Compound  Space group  Case  Theory  Remark  Result
Sn$_{4}$MgS$_{5}$  R-3m, rhombohedral  -  hybrid DFT (HSE06)  -  atomic volume 23.3 A^3/atom
LaTaNbCu$_{2}$  I-4m2, tetragonal  -  hybrid DFT (HSE06)  -  density of states within about 0.2 eV of the Fermi energy 0.934 states/eV per atom
MgIr$_{2}$  Fd-3m, cubic  -  DFT (r2SCAN)  -  cell length a 7.317 angstrom; crystal density 13.86 g/cm^3; ⟨d$_{NN}$⟩ 2.736 angstrom
AgPd$_{2}$Sn  P4/mmm, tetragonal  -  optB88-vdW  doubtful: it includes the strain energy of another functional's geometry  energy of mixing ΔE$_{mix}$ (reference states: Pd$_{3}$Sn and Ag$_{3}$Sn, both in space group Pm-3m) -6.547 meV/atom
Li$_{2}$TaNb$_{5}$O$_{16}$  P1, triclinic  -  DFT (r2SCAN)  -  mean clamped-ion dielectric constant 5.134; static refractive index n(0) averaged over directions 2.266
Ti$_{3}$Mo$_{3}$C$_{4}$N$_{2}$  P4mm, tetragonal  -  DFT-PBEsol  without LO-TO splitting  top zone-centre optical mode 690 cm-1
Sr2ScO3Cl  P4/nmm  -  r²SCAN+D3(BJ)-ATM  -  ε$_{s}$ 24.1
K$_{2}$CaZnF$_{6}$  Fm-3m, cubic  -  hybrid DFT (HSE06)  without LO-TO splitting  top zone-centre optical mode 509 cm-1
La$_{2}$Bi$_{2}$O$_{4}$SeS  Pm, monoclinic  -  hybrid DFT (HSE06)  -  calculated E$_{gap}$ 3.27 eV
LaAu$_{4}$In$_{2}$  I4/mmm, tetragonal  -  vdW-DF2  -  ΔE$_{f}$ -0.49 eV per atom
InGaS$_{3}$  Cmc2$_{1}$, orthorhombic  under biaxial strain of +0.75% in the (010) plane  r²SCAN+D3(BJ)  -  minimum optical phonon frequency ω$_{min}$ at the Γ point (imaginary modes negative) 43.36 cm-1
SrLuCuSe$_{3}$  Cmcm, orthorhombic  -  hybrid DFT (HSE06)  -  ΔE$_{f}$ -1.74 eV per atom